DFT results

Ca3SbP in Pmmn (at 300 K) was studied in r2SCAN+rVV10, where its ω at 50% κ$_{ph}$ accumulation (100 nm grains) equals 88 cm⁻¹ and its ω at 90% κ$_{ph}$ accumulation (100 nm grains) equals 214 cm⁻¹.

Within r2SCAN+rVV10, BaIn$_2$P$_2$ in P2$_1$/m (at 300 K) is found to have an ω at 50% κ$_{ph}$ accumulation (100 nm grains) of 57 cm⁻¹ and an ω at 90% κ$_{ph}$ accumulation (100 nm grains) of 108 cm⁻¹.

NaErO2 in C2/c (at 600 K) was studied in DFT (r2SCAN), where its ω at 50% κ$_{ph}$ accumulation (100 nm grains) equals 66 cm⁻¹ and its ω at 90% κ$_{ph}$ accumulation (100 nm grains) equals 249 cm⁻¹.

Within DFT (r2SCAN), huntite-type GdAl$_3$(BO$_3$)$_4$ (at 600 K) is found to have an ω at 50% κ$_{ph}$ accumulation (100 nm grains) of 138 cm⁻¹ and an ω at 90% κ$_{ph}$ accumulation (100 nm grains) of 354 cm⁻¹.

Within DFT (r2SCAN), Ba$_4$Hf$_3$O$_{10}$ in I4/mmm (at 600 K) is found to have an ω at 50% κ$_{ph}$ accumulation (100 nm grains) of 94 cm⁻¹ and an ω at 90% κ$_{ph}$ accumulation (100 nm grains) of 324 cm⁻¹.

Within DFT (r2SCAN), Tm2Ge2O7 in P41212 (at 600 K) is found to have an ω at 50% κ$_{ph}$ accumulation (100 nm grains) of 57 cm⁻¹ and an ω at 90% κ$_{ph}$ accumulation (100 nm grains) of 123 cm⁻¹.

SrSn4Se8 in R-3m (at 300 K) was studied in r2SCAN+rVV10, where its ω at 50% κ$_{ph}$ accumulation (100 nm grains) equals 36 cm⁻¹ and its ω at 90% κ$_{ph}$ accumulation (100 nm grains) equals 120 cm⁻¹.

double perovskite Ba$_2$LuRuO$_6$ (at 300 K) was studied in DFT (r2SCAN), where its ω at 50% κ$_{ph}$ accumulation (100 nm grains) equals 125 cm⁻¹ and its ω at 90% κ$_{ph}$ accumulation (100 nm grains) equals 216 cm⁻¹.